DFT results

monoclinic Ge5SSeTe3 in Cm, #8, [010] axis strained uniaxially by +1% / DFT (PBE) / me*: 0.19 m_0
ZrMoS4, sheet, both in-plane lattice constants changed by +2% / GFN1-xTB (tight binding) / energy relative to the unstrained structure: 8.500 meV atom⁻¹ / mean normal membrane stress (tension positive): 1.865 N/m